Crystal, Case, Theory, Remark, Quadrupole coupling C_Q of ¹¹⁵In [MHz]
InGaZnO4 in the amorphous phase, "In atom (bonded to 5 O; 3.83 Å from the defect) at interstitial H (charge +1; as a hydroxyl; nearest metals Ga at 2.5 Å, Ga at 2.6 Å, In at 2.6 Å, Ga at 2.9 Å and Zn at 3.1 Å)", LAK on r2SCAN geometries, "such values missed their lab check, which had only other elements; a learned potential made the glass", 207